Computed values

We ran r2SCAN+rVV10 with HSE06 band edges on monolayer PdS2 on HfTe2 (remark: this method failed a lab check: a barrier's change between two contacts, against spectra) and found that its electron injection barrier is 0.862 eV and its hole injection barrier is 1.37 eV.
We ran r2SCAN+rVV10 with HSE06 band edges on Rh(111) on Sr-ended SrHfO3(101) (orthorhombic perovskite structure) and found that its electron injection barrier is 2.89 eV.
We ran r2SCAN+rVV10 with HSE06 band edges on NbAs (101)/SrGa2Te4 (110), coincidence cell 2 (remark: this method failed a lab check: a barrier's change between two metals on one substrate) and found that its electron injection barrier is 0.352 eV and its hole injection barrier is 0.495 eV.
When AuAl2 on GaP(110) is calculated with r2SCAN with HSE06 band edges (remark: this method failed a lab check: a barrier's change between two contacts on one III–V crystal; this method failed a lab check: a barrier's change between two nitrides or other such compounds on Si or Ge), the electron injection barrier is 1.40 eV and the hole injection barrier is 0.833 eV.
We ran r2SCAN+rVV10 with HSE06 band edges on monolayer MoSe2 on VTe2 (remark: this method failed a lab check: a barrier's change between two contacts, against spectra) and found that its electron injection barrier is 1.04 eV and its hole injection barrier is 0.768 eV.
We ran r2SCAN+rVV10 with HSE06 band edges on Hf (10-11)/Ba2TiO4 (010), coincidence cell 3 (remark: this method failed a lab check: a barrier's change between two metals on one substrate) and found that its electron injection barrier is 1.91 eV and its hole injection barrier is 3.85 eV.
When CoPt (101)/SiC2N4 (111) is calculated with r2SCAN+rVV10 with HSE06 band edges (remark: this method failed a lab check: a barrier's change between two metals on one substrate), the electron injection barrier is 2.91 eV and the hole injection barrier is 2.66 eV.
When monolayer SnSe on Pt(110) is calculated with r2SCAN+rVV10 with HSE06 band edges (remark: the sheet didn't stay whole; this method failed a lab check: a barrier's change between two contacts, against spectra), the electron injection barrier is 0.684 eV and the hole injection barrier is 0.861 eV.